orthorhombic FePdNi (No. 38) / r2SCAN meta-GGA (remark: doubtful: it includes the strain energy of another functional's geometry) / formation energy: -0.1 eV per atom
rhombohedral Pb$_{2}$SnHg$_{2}$Se$_{5}$ (No. 160) / N12 (remark: doubtful: it includes the strain energy of another functional's geometry) / formation energy: -0.3 eV per atom
tetragonal Mn$_{13}$CoIr$_{2}$ (No. 123) / r2SCAN meta-GGA (remark: doubtful: it relaxed to a cell whose proportions differ from the given one's by over 8%) / formation energy: 0.0 eV per atom
Mn2Fe3Pt2Ni3 (P4/mmm) / WC (remark: doubtful: it includes the strain energy of another functional's geometry) / formation energy: -0.1 eV per atom
monoclinic Pd$_{6}$Cu (No. 12) / MACE-MPA-0 (machine-learned potential) / formation energy: 0.0 eV per atom
C2Cl4N3As (Cmcm) / PET-OMat-S (machine-learned potential) (remark: doubtful: it includes the strain energy of another functional's geometry) / formation energy: -0.1 eV per atom
Mg2PbHg4S7 (R3m) / HSE06 hybrid DFT / formation energy: -0.6 eV per atom
monoclinic ordered InP$_{0.375}$Sb$_{0.625}$ (No. 8), Cm chemical order, 46% hetero-pairs / PET-OMat-S (machine-learned potential) / formation energy: -0.1 eV per atom